Computed values

Within r2SCAN, a Gd<sub>3</sub>InO<sub>6</sub>(21-34) slab [R-3, No. 148] is found to have an ionization energy of 4.67 eV.
an Er<sub>2</sub>CuGe<sub>4</sub>O<sub>12</sub>(010) slab [P-1, No. 2] was studied in r2SCAN (remark: 4f levels left out), where its ionization energy equals 7.70 eV.
Within r2SCAN, a LiMgAlMo<sub>3</sub>O<sub>12</sub>(100) slab [P-1, No. 2] is found to have an ionization energy of 7.62 eV.
Within r2SCAN+rVV10, a Pb<sub>5</sub>Bi<sub>2</sub>Te<sub>8</sub>(0001) slab [P-3m1, No. 164] is found to have an ionization energy of 5.24 eV.
a CoGeS(100) slab [P2<sub>1</sub>/c, No. 14] (spin polarisation off) was studied in r2SCAN, where its ionization energy equals 4.39 eV.
Within r2SCAN, an AgCdGaTe<sub>3</sub>(110) slab [I-42d, No. 122] is found to have an ionization energy of 5.43 eV.
Within r2SCAN+rVV10, a CdGa<sub>2</sub>GeAs<sub>4</sub>(102) slab [I-42m, No. 121] is found to have an ionization energy of 5.15 eV.
a LiScSi<sub>2</sub>O<sub>6</sub> pyroxene(110) slab [C2/c, No. 15] was studied in r2SCAN, where its ionization energy equals 7.23 eV.
a Sr<sub>3</sub>AlP<sub>3</sub>(001) slab [Cmce, No. 64] was studied in r2SCAN+rVV10, where its ionization energy equals 3.53 eV.
Within r2SCAN, a Tl<sub>2</sub>Se<sub>5</sub>(110) slab [C2/m, No. 12] is found to have an ionization energy of 4.44 eV.
Within r2SCAN+rVV10, a Sr<sub>2</sub>OTe(001) slab [P4/nmm, No. 129] is found to have an ionization energy of 4.50 eV.
Within r2SCAN, an Al<sub>2</sub>SeO<sub>6</sub>(101) slab [Pnnm, No. 58] is found to have an ionization energy of 7.93 eV.
a Cs<sub>2</sub>LiNbTe<sub>4</sub>(001) slab [Fddd, No. 70] was studied in r2SCAN+rVV10, where its ionization energy equals 4.38 eV.
a SrHf<sub>4</sub>N<sub>6</sub>(130) slab [Cmcm, No. 63] was studied in r2SCAN+rVV10, where its ionization energy equals 3.65 eV.
an Y<sub>2</sub>IrO<sub>6</sub>(10-2) slab [P2<sub>1</sub>/c, No. 14] was studied in r2SCAN, where its ionization energy equals 6.49 eV.
Within r2SCAN, a Ca<sub>2</sub>ZrTiGe<sub>2</sub>O<sub>10</sub>(110) slab [P-1, No. 2] is found to have an ionization energy of 6.84 eV.
an In<sub>2</sub>GeTe(110) slab [I-42d, No. 122] was studied in r2SCAN, where its ionization energy equals 4.81 eV.
Within r2SCAN, a CuP<sub>2</sub>O<sub>6</sub>(110) slab [C2/c, No. 15] is found to have an ionization energy of 8.68 eV.
Within r2SCAN, a K<sub>2</sub>Er<sub>2</sub>B<sub>2</sub>TeO<sub>10</sub>(010) slab [P2<sub>1</sub>/c, No. 14] (remark: 4f levels left out) is found to have an ionization energy of 5.27 eV.
The (100) surface of CrTaO4 [I41md] was studied in r2SCAN, where its ionization energy equals 6.49 eV.
a NaAlP<sub>2</sub>S<sub>6</sub>(0001) slab [P-31c, No. 163] was studied in r2SCAN, where its ionization energy equals 6.88 eV.
Within r2SCAN, a BaNb<sub>2</sub>O<sub>6</sub>(010) slab [Pbam, No. 55] is found to have an ionization energy of 5.67 eV.
a rhombohedral As<sub>2</sub>Te<sub>3</sub>(0001) slab was studied in r2SCAN+rVV10, where its ionization energy equals 4.99 eV.
Within r2SCAN+rVV10, a BiIn<sub>3</sub>S<sub>6</sub>(100) slab [P2<sub>1</sub>/m, No. 11] is found to have an ionization energy of 6.43 eV.
a wurtzite ZnSe(11-20) slab [P6<sub>3</sub>mc, No. 186] was studied in r2SCAN, where its ionization energy equals 6.00 eV. In the lab, ZnSe (F-43m) shows an ionisation energy of 6.76 eV.
Within r2SCAN, a Lu<sub>2</sub>SiO<sub>5</sub>(100) slab [P2<sub>1</sub>/c, No. 14] is found to have an ionization energy of 6.11 eV.
Within r2SCAN, a Sr<sub>3</sub>Ta<sub>6</sub>Si<sub>4</sub>O<sub>26</sub>(0001) slab [P-62m, No. 189] is found to have an ionization energy of 5.82 eV.
Within r2SCAN, the (01-12) surface of Lu3Mg2CrS8 [R-3m] is found to have an ionization energy of 6.03 eV.
a SrNb<sub>2</sub>O<sub>6</sub>(201) slab [Pnma, No. 62] was studied in r2SCAN, where its ionization energy equals 6.08 eV.
Within r2SCAN, a BaSn<sub>2</sub>O<sub>5</sub>(201) slab [Pbam, No. 55] is found to have an ionization energy of 5.87 eV.
a MgZn<sub>3</sub>O<sub>4</sub>(010) slab [Pmn2<sub>1</sub>, No. 31] was studied in r2SCAN+rVV10, where its ionization energy equals 6.18 eV.
a Ca<sub>2</sub>LaAuF<sub>8</sub>(112) slab [I4/mmm, No. 139] was studied in r2SCAN, where its ionization energy equals 5.70 eV.